Task: estimate the DFT (r2SCAN) result for FeMg₄Ni₄Ru₃Ti₄ (P4̄3m).
Answer: volume 13.6 Å³ per atom

Q: What does PET-OMat-S (machine-learned potential) give for GePb₄Se₃Te₂ (R3̄m)?
A: The elastic constant C44 is 36.04 GPa, the Poisson's ratio (Hill average) is 0.280, the longitudinal speed of sound in a polycrystal is 3.091 km/s, the transverse speed of sound in a polycrystal is 1.710 km/s and the elastic Debye temperature is 181.5 K.

Task: estimate the r²SCAN+D3(BJ) result for MgVF6 (C2/m).
Answer: calculated band gap 0.70 eV

Task: estimate the DFT-PBEsol result for BiPbPd₆ (Amm2).
Answer: volume 16.6 Å³ per atom